DFT results

## In2BN2P in #44
EV93 results
remark: doubtful: the gap is so narrow that the bands may be inverted
electron effective mass: 0.09 m₀

## Na2Pt in #225
r2SCAN results
formation energy from the elements: 0.0 eV/atom